First-principles data

compound; space group; theory; result
Cs2NaPu3O12; R-3m, No. 166; DFT (r2SCAN); electron effective mass 2.20 m_e
Ba2Cu3AuAs4; P-4m2, No. 115; DFT (r2SCAN); N(EF) with SOC 0.39 per eV per atom
Cs2ThBr4Cl2; C2/m, No. 12; r2SCAN+rVV10; "hole effective mass along b 1.5 m_e; hole effective mass at 6° from the c axis 3.8 m_e; effective mass of holes at 6° to the bc-plane normal 17 m_e"
Y2Fe3Al9; C2/c; DFT (r2SCAN); "average Bader charge of Y 1.49 e; average Bader charge of Fe -2.59 e; average Bader charge of Al 0.53 e"